When a neutral O vacancy (VO) (next to 1 Li and 1 Ru) in LiBa4Ru3O12 (Im-3m, cubic) (periodic cell with 40 atoms) is calculated with HSEsol (remark: not the ground state; doubtful: the cells may be in different spin or electronic states, so their differences needn't come from the stated change), the net spin moment of the cell is 7.966 μB and the largest spin moment on one atom is 1.833 μB.
When a neutral Ba vacancy (Vac(Ba)) in Ba2VN3 (Cmcm, orthorhombic) (periodic cell with 36 atoms) is calculated with r2SCAN, the net spin moment of the cell is 2 μB and the largest spin moment on one atom is 0.344 μB.
When neutral Ga on the W site (GaW) in InGaWO6 (P-42_1m, tetragonal) (periodic cell with 36 atoms) is calculated with r2SCAN, the net spin moment of the cell is 2.997 μB and the largest spin moment on one atom is 0.655 μB.
When Ga on the Al site (GaAl) (next to 9 Al and 3 Ni) in nickel monoaluminide (NiAl) (P-3m1, trigonal) (substitution level 1/27) is calculated with r2SCAN (remark: doubtful: the cells may be in different spin or electronic states, so their differences needn't come from the stated change), the net spin moment of the cell is 12.1 μB.
When Zr on the Ta site (ZrTa) (site 2 of 2) in beta-bismuth orthotantalate (substitution level 1/4) is calculated with B1WC (remark: doubtful), the net spin moment of the cell is 0.500 μB and the largest spin moment on one atom is 0.104 μB.
When As on the S site (AsS) in potassium sulfhydrate (KHS) (Cmcm, orthorhombic) (substitution level 1/8) is calculated with r2SCAN, the net spin moment of the cell is 1 μB and the largest spin moment on one atom is 0.379 μB.
When neutral Mo on the Rh site (MoRh) (site 2 of 3) in Mo2Rh5Co (Amm2, orthorhombic) (periodic cell with 32 atoms) is calculated with HISS, the net spin moment of the cell is 8.985 μB and the largest spin moment on one atom is 2.354 μB.
When Co on the Zr site (CoZr) in Ruddlesden-Popper Ba2ZrO4 (I4/mmm, tetragonal) (substitution level 1/5) is calculated with PBEsol, the net spin moment of the cell is 1 μB and the largest spin moment on one atom is 0.740 μB.
We ran PBEsol on Zr substituting for Ta (next to 12 Mn, 3 Ta and 1 Ti) in TiTa3Mn8 (P3m1) (1 in 9) (remark: doubtful) and found that its net spin moment of the cell is 3.402 μB.
When a neutral In interstitial in CaIn2PbCl6 (R3) (30-atom cell) is calculated with PBEsol (remark: doubtful: the moment doesn't fit the electron count, so bands are partly filled on this k-mesh), the net spin moment of the cell is 0.556 μB and the largest spin moment on one atom is 0.078 μB.
When As on the O site (AsO) (next to 2 Cd and 2 Zn) in CdZn4O5 (Imm2, orthorhombic) (substitution level 1/15) is calculated with HSE06 (remark: doubtful: two programs disagree under PBEsol), the net spin moment of the cell is 1 μB and the largest spin moment on one atom is 0.344 μB.
When Pt substituting for V in B-V2O5 (C2/c) (25% Pt) is calculated with r²SCAN+SOC, the net spin moment of the cell is 0.920 μB, the largest spin moment on one atom is 0.338 μB and the largest orbital moment on one atom, in size is 0.034 μB.
We ran r2SCAN on a neutral P vacancy (VP) (next to 2 Al and 2 In) in In2Al3P2As3 (Cm, monoclinic) (periodic cell with 30 atoms) (remark: doubtful) and found that its net spin moment of the cell is 0.000 μB and its largest spin moment on one atom is 0.000 μB.
We ran GAM on Mn on the Zr site (MnZr) in Th3P4-type trizirconium tetranitride (substitution level 1/12) (remark: doubtful: the moment doesn't fit the electron count, so bands are partly filled on this k-mesh) and found that its net spin moment of the cell is 3.371 μB and its largest spin moment on one atom is 3.786 μB.
When Te on the Br site (TeBr) (5-fold site) in CsBeBr3 (C2/m, monoclinic) (substitution level 1/24) is calculated with WC, the net spin moment of the cell is 1 μB and the largest spin moment on one atom is 0.351 μB.
We ran r2SCAN on S on the O site (SO) in Ba2LaRuO6 (R-3, rhombohedral) (substitution level 1/18) (remark: not the ground state) and found that its net spin moment of the cell is 9 μB and its largest spin moment on one atom is 1.812 μB.